Computed values

At the r2SCAN+rVV10 level, Zn(BF4)2 (C2/m) shows a mean net atomic charge of Zn from Bader analysis of 1.57 e, a mean net atomic charge of B from Bader analysis of 2.52 e and a mean net atomic charge of F from Bader analysis of -0.82 e.
At the r²SCAN level, Mg1 Ni4 Sc1 (#216) shows a mean net atomic charge of Sc from Bader analysis of 1.52 e, a mean net atomic charge of Mg from Bader analysis of 1.56 e and a mean net atomic charge of Ni from Bader analysis of -0.77 e.
According to r²SCAN, Ba2NiCuIn6 (R-3m) has a mean net atomic charge of Ba from Bader analysis of 1.18 e, a mean net atomic charge of Ni from Bader analysis of -0.51 e, a mean net atomic charge of Cu from Bader analysis of -0.39 e and a mean net atomic charge of In from Bader analysis of -0.25 e.
At the r²SCAN level, As4 Ru6 Y1 (#187) shows a mean net atomic charge of Y from Bader analysis of 1.78 e, a mean net atomic charge of Ru from Bader analysis of -0.13 e and a mean net atomic charge of As from Bader analysis of -0.24 e.
At the r²SCAN level, Ag4 Au1 F5 (#71) shows a mean net atomic charge of Ag from Bader analysis of 0.85 e, a mean net atomic charge of Au from Bader analysis of 0.03 e and a mean net atomic charge of F from Bader analysis of -0.69 e.
According to r²SCAN, Mo2 Ta3 (#139) has a mean net atomic charge of Ta from Bader analysis of 0.39 e and a mean net atomic charge of Mo from Bader analysis of -0.59 e.
According to r²SCAN, As4 Mg1 Rh3 Sr2 (#115) has a mean net atomic charge of Sr from Bader analysis of 1.40 e, a mean net atomic charge of Mg from Bader analysis of 1.60 e, a mean net atomic charge of Rh from Bader analysis of -0.54 e and a mean net atomic charge of As from Bader analysis of -0.69 e.
According to r²SCAN, Ga9 Mn2 Y3 (#71) has a mean net atomic charge of Y from Bader analysis of 1.58 e, a mean net atomic charge of Mn from Bader analysis of 0.21 e and a mean net atomic charge of Ga from Bader analysis of -0.57 e.
At the r2SCAN+rVV10 level, Br8 Ca2 Cd1 Sn1 (#10) shows a mean net atomic charge of Ca from Bader analysis of 1.57 e, a mean net atomic charge of Cd from Bader analysis of 1.12 e, a mean net atomic charge of Sn from Bader analysis of 1.23 e and a mean net atomic charge of Br from Bader analysis of -0.69 e.
According to r²SCAN, Ag4 Ga3 La2 Zn1 (#115) has a mean net atomic charge of La from Bader analysis of 1.58 e, a mean net atomic charge of Ag from Bader analysis of -0.69 e, a mean net atomic charge of Zn from Bader analysis of 0.00 e and a mean net atomic charge of Ga from Bader analysis of -0.13 e.
At the r²SCAN level, Nb1 Pt8 Ta2 (#12) shows a mean net atomic charge of Ta from Bader analysis of 1.79 e, a mean net atomic charge of Nb from Bader analysis of 1.70 e and a mean net atomic charge of Pt from Bader analysis of -0.66 e.
According to r²SCAN, F6 Na2 Pb1 Sn1 (#146) has a mean net atomic charge of Na from Bader analysis of 0.90 e, a mean net atomic charge of Pb from Bader analysis of 1.55 e, a mean net atomic charge of Sn from Bader analysis of 1.59 e and a mean net atomic charge of F from Bader analysis of -0.82 e.
According to r2SCAN+U, Co2 Mn3 Ni1 O24 P6 (#1) has a mean net atomic charge of Ni from Bader analysis of 1.47 e, a mean net atomic charge of Co from Bader analysis of 1.52 e, a mean net atomic charge of Mn from Bader analysis of 2.14 e, a mean net atomic charge of P from Bader analysis of 3.90 e and a mean net atomic charge of O from Bader analysis of -1.43 e.
At the r2SCAN+rVV10 level, C₁₀H₈Cl₃N₃OS (#2) shows a mean net atomic charge of C from Bader analysis of 0.38 e, a mean net atomic charge of H from Bader analysis of 0.04 e, a mean net atomic charge of O from Bader analysis of -1.12 e, a mean net atomic charge of N from Bader analysis of -1.34 e, a mean net atomic charge of S from Bader analysis of 1.55 e and a mean net atomic charge of Cl from Bader analysis of -0.19 e.
At the r²SCAN level, Al1 Pt7 Sn2 (#139) shows a mean net atomic charge of Pt from Bader analysis of -0.63 e, a mean net atomic charge of Al from Bader analysis of 2.20 e and a mean net atomic charge of Sn from Bader analysis of 1.10 e.
According to r²SCAN, B2 C3 Ni2 Th3 (#139) has a mean net atomic charge of Th from Bader analysis of 2.04 e, a mean net atomic charge of Ni from Bader analysis of -0.20 e, a mean net atomic charge of B from Bader analysis of 0.38 e and a mean net atomic charge of C from Bader analysis of -2.16 e.
At the r2SCAN+rVV10 level, C₄H₉NO₃ (#19) shows a mean net atomic charge of C from Bader analysis of 0.64 e, a mean net atomic charge of H from Bader analysis of 0.26 e, a mean net atomic charge of O from Bader analysis of -1.26 e and a mean net atomic charge of N from Bader analysis of -1.16 e.
At the r2SCAN+rVV10 level, Au1 La5 S4 (#12) shows a mean net atomic charge of La from Bader analysis of 1.59 e, a mean net atomic charge of Au from Bader analysis of -1.74 e and a mean net atomic charge of S from Bader analysis of -1.55 e.
At the r2SCAN+rVV10 level, Ga1 Sb1 Y2 (#63) shows a mean net atomic charge of Y from Bader analysis of 1.65 e, a mean net atomic charge of Ga from Bader analysis of -1.50 e and a mean net atomic charge of Sb from Bader analysis of -1.80 e.
At the r2SCAN+rVV10 level, yttrium oxide nitrate (#54) shows a mean net atomic charge of Y from Bader analysis of 2.26 e, a mean net atomic charge of N from Bader analysis of 0.93 e and a mean net atomic charge of O from Bader analysis of -0.80 e.
At the r2SCAN+rVV10 level, Mn1 Te3 Y1 (#11) shows a mean net atomic charge of Y from Bader analysis of 1.81 e, a mean net atomic charge of Mn from Bader analysis of 0.96 e and a mean net atomic charge of Te from Bader analysis of -0.92 e.
According to r2SCAN+rVV10, Mo1 Se4 Ta1 (#187) has a mean net atomic charge of Ta from Bader analysis of 1.61 e, a mean net atomic charge of Mo from Bader analysis of 1.09 e and a mean net atomic charge of Se from Bader analysis of -0.68 e.
According to r²SCAN, F12 K1 Pd3 Rb4 (#229) has a mean net atomic charge of Rb from Bader analysis of 0.92 e, a mean net atomic charge of K from Bader analysis of 0.88 e, a mean net atomic charge of Pd from Bader analysis of 1.35 e and a mean net atomic charge of F from Bader analysis of -0.72 e.
At the r2SCAN+rVV10 level, C₁₄H₁₄N₂NiO₅S₂ (#2) shows a mean net atomic charge of N from Bader analysis of -1.32 e, a mean net atomic charge of H from Bader analysis of 0.17 e, a mean net atomic charge of Ni from Bader analysis of 1.30 e, a mean net atomic charge of C from Bader analysis of 0.35 e, a mean net atomic charge of O from Bader analysis of -1.25 e and a mean net atomic charge of S from Bader analysis of 0.18 e.